Simulation summary

P63mc MgTe(10-10) on Pbam Ca2SnO4(010); r2SCAN+rVV10 with HSE06 band edges; valence band offset (MgTe relative to Ca$_{2}$SnO$_{4}$): 2.68 eV; conduction band offset (MgTe relative to Ca$_{2}$SnO$_{4}$): 1.31 eV